Calculated properties

uncharged aqueous species [Y(OH)3(H2O)4], capped octahedral, singlet / B3LYP-D4/C-PCM with no outer waters / minimum yttrium–oxygen bond length to an OH ligand: 2.193 Å / longest Y–O(hydroxo) distance: 2.251 Å / shortest yttrium–water bond length: 2.476 Å / longest Y–OH2 bond length: 2.614 Å